a-SiO2 with OH coverage of 4.1 nm⁻², surface O atom (bonded to H and Si, and to Al of the adsorbate; donating an H bond to O; 0.1 Å below the adsorbate-free surface's top heavy atom) beside intact adsorbed AlMe3, coverage 0.69 per nm² by r²SCAN+rVV10 (remark: one small patch, and a learned potential made the glass; the surface is metastable, as it has a lower form; at best metastable, as a reacted form is lower) => bond length O-H 1.01 Å, bond length O-Si 1.63 Å, bond length O-Al (to the adsorbate) 1.99 Å, hydrogen-bond length from H to its acceptor (donated to O) 1.55 Å
amorphous Al2O3 with 7.2 OH per nm², surface O atom (bonded to H and 2 Al; donating an H bond to O; 2.5 Å below the adsorbate-free surface's top heavy atom) beside intact adsorbed TaF5, coverage 0.90 per nm² by r²SCAN+rVV10 (remark: one small patch, and a learned potential made the glass; the surface is metastable, as it has a lower form; a bond of the surface opens) => bond length O-H 1.00 Å, shortest bond length O-Al 1.79 Å, longest bond length O-Al 1.80 Å, hydrogen-bond length from H to its acceptor (donated to O) 1.78 Å